ZrNbNiP (P21/m), (010) surface plane, d_slab = 5.3 Å by LDA (remark: doubtful: it includes the strain energy of another functional's geometry) -> γ_surf 2.56 J/m2
Fe2NiTe2 (Ibam), 2D sheet, 2L by r²SCAN+D3(BJ) -> cleavage energy Ecl 0.44 J/m2
SrHN (Pnma), (010) surface plane, d_slab = 9.7 Å by vdW-DF-cx -> electron affinity 1.98 eV
AcFBrI, 2D sheet by HSE -> calculated widest gap in the density of states around EF 4.710 eV, calculated energy of the lowest unoccupied state relative to the highest occupied state 4.710 eV